Computed values

According to r²SCAN, ordered Hf0.75Zr0.25O2 (Amm2, no. 38) (+2% biaxial strain in the (001) plane) has a softest optical mode frequency at q = 0 (negative if unstable) of -51.07 cm^-1, a relative permittivity ε_r (electronic contribution, averaged over directions) of 4.840 and a directionally averaged long-wavelength refractive index of 2.200.

According to PET-OMat-S (machine-learned potential), ordered Mg0.4Cd0.6S0.8Se0.2 (I-4m2, no. 119) has a bulk modulus K of 52 GPa.

According to GGA-PBEsol, In4Al2P3As3 (P3m1, no. 156) has a softest optical mode frequency at q = 0 (negative if unstable) of 31.03 cm^-1.

According to r²SCAN-L, YSc2InC (P4/mmm, no. 123) has a ΔE_f of -0.71 eV/atom.